Computed values

amorphous HfO2 with 6.7 OH per nm², reaction O-H* + Y(MeCp)3 → O-Y(MeCp)2* + MeCpH (Y(MeCp)3 = tris(methylcyclopentadienyl)yttrium) at a full inhibitor layer of aniline (bound by aniline + OH* → C6H6N* + H2O; 4.2 per nm²), less one molecule per cell,, 1.19 nm² cell, gas at 10 Pa | transition-state theory on rev-vdW-DF2//r2SCAN+rVV10 (remark: not checked against measurements; a surface atom is drawn up, over an unknown barrier; an unconfirmed saddle; one patch of a glass that a learned potential made; with estimated vibrations) | log10 of the rate constant from the adsorbed state in s⁻¹ at 250 °C -10.9